{"compound": "vacancy-ordered double perovskite Cs2PtBr6", "space_group": "Fm-3m", "system": "(110) surface, 15.6 Å film", "method": "DFT (r2SCAN)", "electron affinity (EA) [eV]": 5.1}